Calculations on Zr6RuC (P-1, no. 2) with GGA-PBEsol yield a density of states within about 0.2 eV of the Fermi level of 0.760 states/eV per atom, a shear modulus (Hill average) of 54.22 GPa, a Young's modulus (Hill average) of 141.2 GPa, a Poisson's ratio (Hill average) of 0.302, a longitudinal speed of sound in a polycrystal of 5.165 km/s and a transverse speed of sound in a polycrystal of 2.748 km/s.